Calculated properties

We ran r2SCAN on an O atom (of a hydroxyl; neighbours Ga at 2.00 Å (which has 5 O), Zn at 2.04 Å (5 O), In at 2.31 Å (5 O); H at 0.972 Å; 0.97 Å from the defect) at interstitial H (charge -1; as a hydroxyl; nearest metals Ga at 2.3 Å, Ga at 2.4 Å, Zn at 2.4 Å, In at 2.6 Å and Zn at 2.7 Å) in InGaZnO4 in the amorphous phase (remark: such values missed their lab check; a learned potential made the glass; it may ionize in a larger cell; metals trap two of the electrons, and in HSE06 such forms are almost never as stable as charge +1; includes a lasting rearrangement of the glass) and found that its nuclear quadrupole coupling constant C_Q of ¹⁷O is -6.59 MHz and its asymmetry ηQ of the quadrupole coupling tensor is 0.32.